Simulation summary

When the nickel aluminum silicide NiAl₆Si₂ (No. 189) is calculated with r2SCAN, the formation energy is -0.11 eV per atom.
When BaZr4Se8 (R-3m) is calculated with r2SCAN+rVV10, the formation energy is -1.71 eV per atom.
When the mercury ruthenium chloride HgRuCl₆ (No. 12) is calculated with r2SCAN+rVV10, the formation energy is -0.79 eV per atom.
We ran r2SCAN on the lanthanum magnesium indium nitride La₂MgInN (No. 123) and found that its formation energy is -0.87 eV per atom.
When the Ba-Rh-Al compound BaRh₂Al₃ (No. 63) is calculated with r2SCAN, the formation energy is -0.80 eV per atom.
When the tantalum molybdenum silicide TaMo₄Si₃ (No. 140) is calculated with r2SCAN, the formation energy is -0.41 eV per atom.
We ran r2SCAN+U on quadruple perovskite PrCu3Mn4O12 (Im-3) and found that its formation energy is -1.84 eV per atom.
When the palladium platinum antimonide Pd₁₂PtSb₃ (No. 123) is calculated with r2SCAN, the formation energy is -0.30 eV per atom.
We ran r2SCAN on FeCuAl2 (P4/mmm) and found that its formation energy is -0.25 eV per atom.
We ran r2SCAN on the Mn-Fe-Ru compound MnFe₄Ru (No. 216) and found that its formation energy is 0.11 eV per atom.
When the Pd-Ag-Au-In compound Pd₂Ag₂AuIn₂ (No. 12) is calculated with r2SCAN, the formation energy is -0.26 eV per atom.
When GeAsP (No. 1) is calculated with r2SCAN+rVV10, the formation energy is 0.06 eV per atom.
We ran r2SCAN on the Y-Rh-Zn compound Y₂RhZn₁₆ (No. 160) and found that its formation energy is -0.32 eV per atom.
We ran r2SCAN+U on the strontium lanthanum manganese oxide Sr₂LaMn₃O₉ (No. 15) and found that its formation energy is -2.71 eV per atom.
We ran r2SCAN on the Y-Zn-Ga compound YZn₃Ga (No. 107) and found that its formation energy is -0.46 eV per atom.
We ran r2SCAN+U on the thallium mercury iron fluoride TlHgFeF₆ (No. 163) and found that its formation energy is -2.13 eV per atom.
We ran r2SCAN on the La-Co-Zn compound La₇Co₂Zn₂ (No. 65) and found that its formation energy is -0.05 eV per atom.
When V(CO₃)₂ (vanadium(IV) carbonate) (No. 2) is calculated with r2SCAN+U+rVV10, the formation energy is -1.70 eV per atom.
We ran r2SCAN+rVV10 on La₈As₃Se₅ (No. 166) and found that its formation energy is -2.15 eV per atom.
We ran r2SCAN on the Hf-W-Al compound Hf₂WAl (No. 123) and found that its formation energy is -0.23 eV per atom.
When Rb₂TeSe₂ (No. 36) is calculated with r2SCAN+rVV10, the formation energy is -0.99 eV per atom.
We ran r2SCAN on Mg6PtIn3 (Pnnm) and found that its formation energy is -0.27 eV per atom.
When the Zr-Nb-Mn compound Zr₃NbMn₈ (No. 8) is calculated with r2SCAN, the formation energy is -0.10 eV per atom.
We ran r2SCAN+rVV10 on YbY2Te3 (P-3m1) and found that its formation energy is -1.65 eV per atom.
We ran r2SCAN+rVV10 on AgInSbSe₄ (No. 74) and found that its formation energy is -0.35 eV per atom.
When C₆H₂₀CuMnO₁₆ (No. 2) is calculated with r2SCAN+U+rVV10, the formation energy is -1.05 eV per atom.
When the calcium platinum gallium germanide Ca₂Pt₃Ga₄Ge (No. 115) is calculated with r2SCAN, the formation energy is -0.80 eV per atom.
We ran r2SCAN on Nb5Si (Cmmm) and found that its formation energy is -0.21 eV per atom.
We ran r2SCAN on the calcium lanthanum copper germanide CaLaCuGe₃ (No. 69) and found that its formation energy is -0.71 eV per atom.
We ran r2SCAN+rVV10 on C₆H₄N₂O₇U (No. 5) and found that its formation energy is -1.03 eV per atom.
When the palladium indium antimonide PdInSb (No. 216) is calculated with r2SCAN, the formation energy is -0.40 eV per atom.
We ran r2SCAN on Mg3Pd2Ag2 (C2/m) and found that its formation energy is -0.44 eV per atom.